Q: What does PBEsol on r²SCAN+rVV10 geometries give for a ferroelectric o-phase (Pca21) Hf0.5Zr0.5O2 (001) layer between two grounded Ru (0001) contacts (8 cation planes thick, ordered alloy, hcp Ru strained to fit the film, abrupt single-domain model, polarization counted from cubic fluorite, polarized from bottom to top, with one O vacancy in the outermost layer at the bottom interface, one per 79 Å², neutral cell) (remark: not checked against measurements; the electrode is strained by up to 5.9%)?
A: The vacancy formation energy (relative to O2 at 0 K, uncorrected) is 3.31 eV.

Q: What does PBEsol on r²SCAN+rVV10 geometries give for a ferroelectric o-phase (Pca21) Hf0.5Zr0.5O2 (001) layer between two grounded Mo (110) contacts (8 cation planes thick, ordered alloy, bcc Mo strained to fit the film, abrupt single-domain model, polarization counted from cubic fluorite, polarized from bottom to top, with one O vacancy between cation planes 2 and 3 from the bottom, on a site that is threefold in the bulk, one per 79 Å², neutral cell) (remark: not checked against measurements)?
A: The vacancy formation energy (relative to O2 at 0 K, uncorrected) is 6.05 eV.